First-principles data

formula	symmetry	method	result
orthorhombic PtRhCa2P2	#26	DFT (r2SCAN)	enthalpy of formation -1.2 eV per atom
orthorhombic AlNb3N	#63	DFT (r2SCAN)	L* value 79; a* coordinate in CIELAB color space 0.00; colour coordinate b* 2; CIE 1976 a,b chroma 2
orthorhombic ThH2S	#59	r²SCAN shifted to the HSE06 gap	n(0) 2.75; electronic part of the relative permittivity (ε_el) 7.55; refractive index at a wavelength of 589 nm 2.95; long-wavelength refractive-index anisotropy 0.020; Δn(589 nm) 0.057; direct-transition absorption onset at α = 1 × 10⁴ cm⁻¹ 3.08 eV
rhombohedral PuCeO4	#166	DFT (r2SCAN)	effective hole mass parallel to the ab plane 9.1 m_e; hole effective mass along the c axis 1.6 m_e
hexagonal Ni3Mg2O8	#186	r²SCAN+U	enthalpy of formation -1.4 eV per atom
cubic PtPdSr2	#225	DFT (r2SCAN)	mean net atomic charge of Sr from Bader analysis 1.33 e; mean net atomic charge of Pd from Bader analysis -1.10 e; mean net atomic charge of Pt from Bader analysis -1.56 e
tetragonal PtIrCeSi2	#129	DFT (r2SCAN)	electronic density of states N(E_F) with SO coupling 0.45 per eV per atom
monoclinic ordered TlBr0.75Cl0.25	#13	r²SCAN+rVV10	Bader volume averaged over Tl sites 32.7 Å³; Bader volume averaged over Br sites 38.8 Å³; Bader volume averaged over Cl sites 33.0 Å³
tetragonal IrTa2Ti	#131	DFT (r2SCAN)	density 15.1 g/cm^3
Zr4Bi2AsP	P-3m1	DFT (r2SCAN)	interband ε_2 at 0.5 eV 57; interband ε_2 at 0.75 eV 42; interband ε_2 at 1 eV 33; interband ε_2 at 1.25 eV 26; interband ε_2 at 1.5 eV 21; interband ε_2 at 2 eV 17
monoclinic SrPO3F	#14	DFT (r2SCAN)	F-site V_zz 16.4 ×10²¹ V/m²; asymmetry parameter η of the F EFG tensor 0.10
orthorhombic SnSrSe3	#62	r²SCAN+rVV10	enthalpy of formation -1.2 eV per atom